DFT results

According to hybrid DFT (HSE06), the (O_i–H_i) defect complex in baddeleyite-type hafnium oxide (charge 0, spin 1/2, about C1 symmetry, nucleus: Hf with 8 O at 2.04 to 2.30 Å, 2.18 Å from the atom with the most spin) (remark: this charge is never the stable one; the isotropic part lacks core polarization) has a smallest-magnitude principal value of the ¹⁷⁷Hf hyperfine tensor of -22.9 MHz, a hafnium-177 hyperfine interaction tensor eigenvalue with the middle absolute value of -23.6 MHz and a principal component of A(¹⁷⁷Hf) with the largest absolute value of -26.0 MHz.